First-principles data

Within r²SCAN with half a core hole, a hydroxyl's O at interstitial H (charge +1) in InGaZnO4 quenched into the amorphous state at 270 K ps⁻¹ (remark: such values missed their lab check; a learned potential made the glass; some sites include a lasting rearrangement of the glass) is found to have a site-averaged O K-edge XANES onset energy (36 sites, 0.25 Mb cross-section criterion, 1 eV broadening, energy scale aligned with the measured ZnO peak) of 533.62 eV, a minimum O K-edge absorption onset over 36 sites (cross-section threshold 0.25 Mb, 1 eV broadening, calibrated to the measured ZnO peak) of 532.58 eV, an onset energy E_onset of the O K absorption edge at 0.25 Mb (largest of 36 site values, 1 eV broadening, calibrated against the measured ZnO peak) of 534.59 eV, an O K-edge NEXAFS onset scatter (1σ, N = 36 sites) of 0.52 eV, a site-averaged oxygen K-edge X-ray absorption onset for the 7 atoms bound to 2 indium and 1 zinc (taken at 0.25 Mb after 1 eV broadening and calibration to the experimental peak of ZnO) of 533.14 eV and a site-averaged oxygen K-edge X-ray absorption onset for the 4 atoms bound to 1 indium and 1 gallium (taken at 0.25 Mb after 1 eV broadening and calibration to the experimental peak of ZnO) of 533.75 eV. Within r²SCAN with a full core hole, an O atom (of a hydroxyl; neighbours Zn at 1.94 Å (which has 4 O), Zn at 2.08 Å (4 O), Zn at 2.20 Å (4 O); H at 0.968 Å; 0.97 Å from the defect) at interstitial H (charge +1; as a hydroxyl; nearest metals Zn at 2.3 Å, Zn at 2.4 Å, Zn at 2.4 Å, Zn at 2.6 Å and Ga at 3.6 Å) in amorphous Ga-Zn oxide (Ga:Zn = 1:1) (1 eV broadening, energy scale calibrated to ZnO's measured peak) (remark: such values missed their lab check; a learned potential made the glass) is found to have an O K-edge XANES onset energy at σ = 0.25 Mb of 533.37 eV, a center of gravity of the O K-edge absorption from 528 to 548 eV of 539.16 eV, an energy position of peak 1 of 2 in the O K-edge X-ray absorption near-edge structure of 535.9 eV and a photon energy of O K-edge absorption peak 2 of 2 of 541.2 eV. Within r²SCAN with half a core hole, an O atom (neighbours Zn at 1.88 Å (which has 4 O), Zn at 1.95 Å (4 O), Zn at 1.96 Å (4 O)) in amorphous In-Zn-O with In:Zn = 1:3 (defect-free quenched configuration #5, spectral broadening 1 eV, measured ZnO peak used as the energy calibration standard) (remark: such values missed their lab check; a learned potential made the glass) is found to have an O K-edge XANES onset energy at σ = 0.25 Mb of 531.18 eV, a center of gravity of the O K-edge absorption from 528 to 548 eV of 538.59 eV, an energy position of peak 1 of 3 in the O K-edge X-ray absorption near-edge structure of 536.2 eV, a photon energy of O K-edge absorption peak 2 of 3 of 539.2 eV and an energy position of peak 3 of 3 in the O K-edge absorption spectrum of 542.7 eV. An O atom (neighbours Ga at 1.86 Å (which has 4 O), Zn at 1.95 Å (4 O), Ga at 2.12 Å (5 O), Zn at 2.15 Å (4 O)) in amorphous Ga-Zn-O with Ga:Zn = 1:2 (defect-free quenched configuration #1, spectral broadening 1 eV, measured ZnO peak used as the energy calibration standard) was studied in r²SCAN with a full core hole (remark: such values missed their lab check; a learned potential made the glass), where its O K-edge XANES onset energy at σ = 0.25 Mb equals 532.58 eV, its center of gravity of the O K-edge absorption from 528 to 548 eV equals 538.96 eV, its energy position of peak 1 of 2 in the O K-edge X-ray absorption near-edge structure equals 534.7 eV and its photon energy of O K-edge absorption peak 2 of 2 equals 541.6 eV. An O atom (neighbours In at 2.08 Å (which has 5 O), In at 2.16 Å (5 O), In at 2.23 Å (5 O), In at 2.24 Å (4 O); 2.61 Å from the defect) at an O vacancy (charge 0; the missing O was bonded to 4 In; nearest metals In at 1.7 Å, In at 2.0 Å, In at 2.3 Å, In at 2.7 Å and In at 3.4 Å) in amorphous In2O3 (1 eV broadening, energy scale calibrated to ZnO's measured peak) was studied in r²SCAN with a full core hole (remark: such values missed their lab check; a learned potential made the glass), where its O K-edge XANES onset energy at σ = 0.25 Mb equals 531.47 eV, its center of gravity of the O K-edge absorption from 528 to 548 eV equals 538.51 eV, its energy position of peak 1 of 4 in the O K-edge X-ray absorption near-edge structure equals 532.9 eV, its photon energy of O K-edge absorption peak 2 of 4 equals 535.9 eV, its energy position of peak 3 of 4 in the O K-edge absorption spectrum equals 539.8 eV and its X-ray absorption peak energy Ep (O K edge, 4th of 4 peaks) equals 545.7 eV. Within r²SCAN with a full core hole, an O atom (of a hydroxyl; neighbours Zn at 1.98 Å (which has 4 O), In at 2.10 Å (5 O); H at 0.973 Å; 0.97 Å from the defect) at interstitial H (charge +1; as a hydroxyl; nearest metals Zn at 2.4 Å, In at 2.6 Å, In at 2.7 Å, In at 2.8 Å and In at 3.4 Å) in amorphous mixed oxide of indium, gallium and zinc in the atomic proportions 3:1:1 (convolved with a 1 eV broadening function, energies calibrated on the observed peak of ZnO) (remark: such values missed their lab check; a learned potential made the glass) is found to have an O K-edge XANES onset energy at σ = 0.25 Mb of 533.47 eV, a center of gravity of the O K-edge absorption from 528 to 548 eV of 539.28 eV and a photon energy hν of the single maximum in the O K-edge photoabsorption cross-section of 536.6 eV. An O atom (neighbours Ga at 1.85 Å (which has 4 O), Ga at 1.95 Å (4 O), In at 2.19 Å (6 O), Zn at 2.29 Å (4 O)) in amorphous mixed oxide of indium, gallium and zinc in the atomic proportions 2:1:1 (defect-free quenched configuration #8, spectral broadening 1 eV, measured ZnO peak used as the energy calibration standard) was studied in LAK with a full core hole on r²SCAN geometries (remark: such values missed their lab check; a learned potential made the glass), where its O K-edge XANES onset energy at σ = 0.25 Mb equals 532.57 eV, its center of gravity of the O K-edge absorption from 528 to 548 eV equals 538.62 eV, its energy position of peak 1 of 2 in the O K-edge X-ray absorption near-edge structure equals 534.2 eV and its photon energy of O K-edge absorption peak 2 of 2 equals 540.0 eV. An O atom (neighbours Ga at 1.86 Å (which has 4 O), Ga at 1.91 Å (4 O), In at 2.16 Å (5 O)) in amorphous In-Ga-O with In:Ga = 1:2 (defect-free quenched configuration #1, spectral broadening 1 eV, measured ZnO peak used as the energy calibration standard) was studied in r²SCAN with a full core hole (remark: such values missed their lab check; a learned potential made the glass), where its O K-edge XANES onset energy at σ = 0.25 Mb equals 532.46 eV, its center of gravity of the O K-edge absorption from 528 to 548 eV equals 538.40 eV, its energy position of peak 1 of 3 in the O K-edge X-ray absorption near-edge structure equals 534.0 eV, its photon energy of O K-edge absorption peak 2 of 3 equals 536.7 eV and its energy position of peak 3 of 3 in the O K-edge absorption spectrum equals 539.0 eV.